DFT results

compound; space group; method; enthalpy of formation [eV/atom]
Al₂Ge₃Se₂; R3̄m, No. 166; r2SCAN+rVV10; -0.49